Simulation summary

With harmonic transition-state theory on rev-vdW-DF2, we obtain for the reaction Al(Me-amd)* → Al* + Me-amd* on Ru(10-15) (Me-amd: N,N'-dimethylacetamidinate) (remark: this method missed its lab check on barriers) a log₁₀ of the forward rate constant kf (s⁻¹) at 200 °C of 9.9, a log₁₀ of the forward rate constant kf (s⁻¹) at 300 °C of 10.5, a log₁₀ of the forward rate constant kf (s⁻¹) at 400 °C of 10.9 and a log10 of the backward rate constant in site⁻¹ s⁻¹ at 300 °C and unit coverages of 7.6. With harmonic transition-state theory on rev-vdW-DF2, we obtain for the reaction CH3CHCH2* → CH2CHCH2* + H* on Mo(321) (remark: this method missed its lab check on barriers) a log₁₀ of the forward rate constant kf (s⁻¹) at 200 °C of 10.0, a log₁₀ of the forward rate constant kf (s⁻¹) at 300 °C of 10.6, a log₁₀ of the forward rate constant kf (s⁻¹) at 400 °C of 11.0, a log10 of the backward rate constant in site⁻¹ s⁻¹ at 300 °C and unit coverages of 2.8 and a base-10 logarithm of the reactive sticking coefficient at 300 °C of 0.0.